Calculated properties

| Compound | Symmetry | Case | Functional | Result |
|---|---|---|---|---|
| AlPd15Sn4 | P4/mmm, #123 | 119Sn Mössbauer spectroscopy | r2SCAN | average isomer shift relative to CaSnO3 or SnO2 1.70 mm/s |
| I4KRb2Tl | P2/m, #10 | - | r2SCAN+rVV10 | Tl 6p orbital occupancy per atom 0.9; I 5p orbital occupancy per atom 5.6; mean energy of the filled iodine 5p states measured from the valence band edge -0.99 eV |
| CaMgZn | Pbcm, #57 | - | r2SCAN | Zn 3d orbital occupancy per atom 10; Zn 3d-band center vs. EF (occupied states) -7.32 eV |
| VSeCl | C2/m | - | r2SCAN+rVV10 shifted to the HSE06 gap | computed optical absorption onset relative to Eg 0.04 eV; lowest photon energy with direct absorption coefficient α_dir ≥ 10 μm⁻¹ 1.94 eV; α at 589 nm (direct transitions only) 8.4 per μm; ideal PCE at 0.5 μm absorber thickness (direct transitions only) 28.1 % |